Within optB88-vdW, CsCl-type iron rhodium(110) (10.6-Å-thick slab) is found to have an average DOS within approximately ±0.2 eV of the Fermi level of 0.888 states/eV per atom, a spin polarization ratio near the Fermi energy of -67.98 % and a maximum site-projected spin moment of 3.277 μ_B.
Within DFT (r2SCAN), Ga substituting for Cd (site 4 of 4) in Cd4Zn4Se3Te5 (space group Pm) (25% Ga) is found to have an a-axis lattice constant of 7.638 Å, a b lattice parameter of 4.321 Å, a cell parameter along the c axis of 14.42 Å, an average distance from the dopant site to its 4 nearest neighbors of 2.766 Å and a relative change in volume per atom of -0.406 %.